{"compound": "Ni3In2Sb2", "space_group": "C2/m", "method": "GGA-PBEsol", "density of states within about 0.2 eV of the Fermi level [states/eV per atom]": 0.420}